First-principles data

## Zn3Pt4Ca2 (space group #64), V_Zn[0] center, at the Zn-rich extreme
r2SCAN results
defect formation enthalpy ΔHf: 1.68 eV

## Au5Ag (space group #12)
r2SCAN results
formation energy per atom: -0.04 eV/atom